| Compound | Symmetry | Method | Remark | Compression modulus [GPa] |
|---|---|---|---|---|
| tetragonal Sr5Bi2O2 | #123 | DFT (PBEsol) | - | 46 |
| orthorhombic Ta5Co | #65 | EAM (force field) | - | 163 |
| cubic MgScZnIn | #216 | DFT (PBEsol) | - | 66 |
| monoclinic Ga8Al3 | #12 | PET-OMAD-S (machine-learned potential) | doubtful: it relaxed to a cell whose proportions differ from the given one's by over 8% | 61 |